Computed values

* α-Al$_2$O$_3$ (R$\bar{3}$c), Ge atom occupying an Al lattice site adjacent to a N atom occupying an O lattice site, charge state +1, total spin 1/2, approximate point group C1: r2SCAN on HSE06 geometries net spin on all the Al atoms 0.02 electrons, net spin on all the Ge atoms 0.00 electrons, net spin on all the N atoms 0.79 electrons, net spin on all the O atoms 0.19 electrons
* wurtzite AlN (P63mc), S on N's site next to a vacancy of Al, charge +1, spin 3/2, about Cs symmetry: DD-PBE0 on HSE06 geometries (remark: the ground state is unsure) net spin on all the Al atoms 0.06 electrons, net spin on all the N atoms 2.78 electrons, net spin on all the S atoms 0.15 electrons